Computed values

With HSE06 ΔSCF on r2SCAN+rVV10 geometries, we obtain for a C atom (in C6H18HfN3; bonded to 3 H and C; one of 2 alike) of the adsorbed product of the step O-Hf(NEtMe)3* + NH3 → O-Hf(NH2)(NEtMe)2* + HNEtMe (earlier: Hf(NEtMe)4 binds at O-H and loses NEtMe as HNEtMe) on α-cristobalite SiO2(101) with 4.9 single silanols per nm² (coverage 0.61 per nm²) (remark: not checked against measurements; the product may have lower forms) a C 1s BE shift referenced to C attached to 3 H and one C in TEMAHf vapor of -0.34 eV.

With HSE06 on r2SCAN geometries, we obtain for an O atom (neighbours Ga at 1.85 Å (which has 4 O), Zn at 2.00 Å (4 O), In at 2.09 Å (6 O), Zn at 2.14 Å (5 O); 2.42 Å from the defect) at interstitial H (charge -1; as H on metal; nearest metals Zn at 1.6 Å, Zn at 1.7 Å, Ga at 2.5 Å, Ga at 2.8 Å and In at 3.5 Å) in amorphous InGaZnO4 (remark: such values missed their lab check; a learned potential made the glass; usually not the lowest form at this charge; includes a lasting rearrangement of the glass) a ¹⁷O quadrupolar coupling constant C_Q of -2.56 MHz and a ηQ of 0.25.

Calculations on the reaction Ru(C6H6)(chd) → C12H13Ru* + H* (by C-H scission; Ru(C6H6)(chd) = (benzene)(1,3-cyclohexadiene)ruthenium) on bare Ru(0001) (1.01 nm² cell) with r2SCAN+rVV10 (remark: crowded by its periodic images) yield a C–H separation at the saddle point for the bond that breaks of 1.54 Å, a lower limit on the imaginary-mode wavenumber at the TS of 839 cm-1 and a zero-point correction to the TS energy referenced to the separated reactants of -0.32 eV.

With DD-RSH-CAM, we obtain for interstitial C in diamond cubic Si [Fd-3m] (remark: a lower state may be missing; this method missed its lab check) a maximum stable charge state of 1 e.